Calculated properties

- cadmium telluride, -3% uniaxial strain along [111]: PBEsol calculated minimum vertical band gap 0.420 eV; vs measured: unstrained CdTe (zincblende, F-43m): band gap 1.43 eV (298 K)
- Sr2HfZrO6 (Fm-3m), at 15 GPa: r2SCANh calculated minimum vertical band gap 5.120 eV
- LaYAl2O6 (P4/mmm): PBEsol calculated minimum vertical band gap 3.432 eV
- indium(I) iodide, isolated sheet, +1% uniaxial strain in its plane, at right angles to a shortest lattice vector, other dimensions held: HSE06 calculated minimum vertical band gap 2.812 eV
- SnPt2SSe5, isolated sheet: PBEsol calculated minimum vertical band gap 1.306 eV
- GaAl2P2As (Cm), +3% biaxial strain in the (001) plane: HSE06@PBE calculated minimum vertical band gap 1.795 eV
- ZnCd3Se4 (P-43m): PBE0@PBE calculated minimum vertical band gap 2.348 eV
- zirconium tetrachloride (P2/c): optB88-vdW calculated minimum vertical band gap 3.446 eV